HSE06 predicts that the (100) surface of Pt4Cu3Al (C2/m) (3.9 Å film) (remark: doubtful: it includes the strain energy of another functional's geometry) has a surface energy of 1.84 J/m².
r²SCAN+SOC predicts that a B19 VPt(001) slab (9.5-Å-thick slab) (remark: doubtful: it includes the strain energy of another functional's geometry) has a surface energy of 2.17 J/m².
PBEsol gives In2Ga2BAs5 (No. 160) an elastic Debye temperature of 291.2 K.
HSE06 gives a neutral In vacancy in YZnIn2 (P4/mmm) (32-atom cell) a density of states within about 0.4 eV of the Fermi level of 0.372 states/eV per atom.
optB88-vdW predicts that neutral tantalum on the molybdenum site (Ta_Mo) in TaMoS2Se2 (No. 26) (supercell size: 24 atoms) has a density of states within about 0.4 eV of the Fermi level of 0.552 states/eV per atom.
LDA predicts that a silver-for-aluminum substitution (Ag_Al) (6-fold site) in theta-Al2O3 (1 of 12 replaced) has a net spin moment of the cell of 2 μB and a largest spin moment on one atom of 0.769 μB.
r2SCAN gives Cs3Rb2CuBi2 (R-3m) a volume of 44.3 Å³ per atom.
MS1 gives Sr3SiO (Imma) a formation energy of -1.35 eV per atom.
r2SCAN gives Ga substituting for Pt in fluorite-type PtAl2 (Fm-3m) (1 in 16) a density of states within about 0.4 eV of the Fermi level of 0.353 states/eV per atom.
r2SCAN predicts that the (101) surface of Rh2NiAl3 (P4/mmm) (11.2 Å film) has a density of states within about 0.2 eV of the Fermi level of 0.509 states/eV per atom.
r²SCAN+D3(BJ) predicts that a 2D sheet of Mo4Se7S (No. 160) (layer number N = 1) (remark: doubtful) has an ionization potential of 5.53 eV.
r2SCAN predicts that neutral selenium on the tin site (Se_Sn) (next to 5 S and 1 Se) in W2Sn2S7Se (No. 8) (supercell size: 36 atoms) has a density of states within about 0.4 eV of the Fermi level of 0.270 states/eV per atom.
LDA gives the (001) surface of BaIn (Cmcm) (11.0 Å film) (remark: doubtful: it includes the strain energy of another functional's geometry) a surface energy of 0.68 J/m².
PET-MAD-S 1.6 (machine-learned potential) gives LaRh4In6 (No. 121) a volume of 21.6 Å³ per atom.
vdW-DF2 predicts that Ti5Ni6Al (No. 71) (remark: doubtful: it includes the strain energy of another functional's geometry) has a formation energy of -0.40 eV per atom.
PET-OMAD-S (machine-learned potential) gives Li4Ba2As3P (Amm2) a shear modulus (Hill average) of 32.41 GPa, a Young's modulus (Hill average) of 76.97 GPa, a highest zone-centre vibration of the computed cell of 370.3 cm⁻¹, an energy of mixing from Li2BaAs2 and Li2BaP2 in the I4/mmm structure of 4.221 meV/atom, a Poisson's ratio (Hill average) of 0.187 and a longitudinal speed of sound in a polycrystal of 4.356 km/s.